Simulation summary

Hf2C (space group P-3m1), on the lattice of Ta2C
functional: BEEF-vdW
density of states within about 0.2 eV of the Fermi energy: 0.541 states/eV per atom
Fermi-surface average of vF: 3.569 10⁵ m/s

In2B3As2Sb3 (space group R3m, #160)
functional: HSE06
density of states within about 0.2 eV of the Fermi energy: 0.152 states/eV per atom

NbTi2HfN4 (space group P3m1, #156)
functional: revTPSS
density of states within about 0.2 eV of the Fermi energy: 0.449 states/eV per atom

TaZrMo4 (space group F-43m), on the lattice of HfZrMo4
functional: r2SCAN
density of states within about 0.2 eV of the Fermi energy: 0.568 states/eV per atom

titanium nitride
functional: r²SCAN-L
density of states within about 0.2 eV of the Fermi energy: 0.433 states/eV per atom
Fermi-surface average of vF: 6.844 10⁵ m/s

manganese aluminum (space group Pm-3m, #221), under biaxial strain of +2% in the (111) plane, other dimensions fixed
functional: LDA
density of states within about 0.2 eV of the Fermi energy: 1.098 states/eV per atom
Fermi-surface average of vF: 2.560 10⁵ m/s
electron spin polarization in an energy window around EF: -82.66 %
largest single-site spin moment (m_max): 1.800 Bohr magnetons
elastic strain energy: 12.53 meV atom⁻¹
average of the two in-plane principal stresses (tension taken as positive): 7.964 GPa
experiment: unstrained MnAl (τ, P4/mmm): ordered moment 1.94 μB (for Mn)

PtRh4 (space group I4/m, #87), cell parameters taken from Rh4Ni
functional: r2SCAN
density of states within about 0.2 eV of the Fermi energy: 1.233 states/eV per atom

Cd2AgSc (space group Fm-3m, #225)
functional: HSEsol
density of states within about 0.2 eV of the Fermi energy: 0.368 states/eV per atom
Fermi-surface average of vF: 6.900 10⁵ m/s

Ag2RuW (space group I-4m2, #119)
functional: PBEsol
density of states within about 0.2 eV of the Fermi energy: 0.580 states/eV per atom
Fermi-surface average of vF: 3.055 10⁵ m/s

Au6PdCa (space group I4/mmm, #139)
functional: HSEsol
density of states within about 0.2 eV of the Fermi energy: 0.244 states/eV per atom

dinickel phosphide (space group Fm-3m, #225)
functional: r2SCAN
density of states within about 0.2 eV of the Fermi energy: 0.788 states/eV per atom
Fermi-surface average of vF: 4.638 10⁵ m/s
intraband plasma frequency ωp (isotropic average): 6.811 eV
direction-averaged resistivity scaling figure of merit (ρ0λ): 5.786 10⁻¹⁶ Ω m²

ordered InP0.2As0.4Sb0.4 (space group C2/m, #12), sheared by +2.25% between the [001] and [010] axes
functional: LDA
density of states within about 0.2 eV of the Fermi energy: 0.530 states/eV per atom

PbZnCu2Se4 (space group I-4, #82), P = 4 GPa
functional: PBEsol
density of states within about 0.2 eV of the Fermi energy: 0.256 states/eV per atom

Mn2V3TaTi4 (space group Amm2, #38)
functional: r²SCAN+SOC
density of states within about 0.2 eV of the Fermi energy: 1.258 states/eV per atom

Si2CGe (space group P63mc, #186), ε_biax = -2.25% in the (0001) plane
functional: r²SCAN+D3(BJ)
density of states within about 0.2 eV of the Fermi energy: 0.195 states/eV per atom
elastic strain energy: 11.39 meV atom⁻¹
average of the two in-plane principal stresses (tension taken as positive): -5.705 GPa

Sn2CuAg (space group P4/mmm, #123)
functional: PBEsol
remark: doubtful
density of states within about 0.2 eV of the Fermi energy: 0.351 states/eV per atom
Fermi-surface average of vF: 9.590 10⁵ m/s

ZrTiGe (space group Ima2, #46)
functional: MS0
density of states within about 0.2 eV of the Fermi energy: 0.481 states/eV per atom

Al3AuNi4 (space group P4/mmm, #123)
functional: r2SCAN
density of states within about 0.2 eV of the Fermi energy: 0.450 states/eV per atom

niobium disilicide (space group Cmcm, #63), ε_biax = +1.2% in the (001) plane
functional: LDA
density of states within about 0.2 eV of the Fermi energy: 0.431 states/eV per atom

A15 SnV3, ε_biax = -0.5% in the (001) plane
functional: LDA
density of states within about 0.2 eV of the Fermi energy: 1.558 states/eV per atom
elastic strain energy: -0.313 meV atom⁻¹
average of the two in-plane principal stresses (tension taken as positive): -0.119 GPa

Sr2CaAl3 (space group P4/mmm), on the lattice of Sr2CaMg3
functional: OFR2
density of states within about 0.2 eV of the Fermi energy: 0.646 states/eV per atom

Mo3Nb2Hf (space group Amm2, #38)
functional: r²SCAN+SOC
density of states within about 0.2 eV of the Fermi energy: 0.867 states/eV per atom

ZnInPt2 (space group Pmmm, #47)
functional: MS0
density of states within about 0.2 eV of the Fermi energy: 0.218 states/eV per atom

TiPdIn (space group Cmcm), on the lattice of HfPdIn
functional: r²SCAN+D3(BJ)-ATM
density of states within about 0.2 eV of the Fermi energy: 0.550 states/eV per atom
electron spin polarization in an energy window around EF: -12.66 %
largest single-site spin moment (m_max): 0.659 Bohr magnetons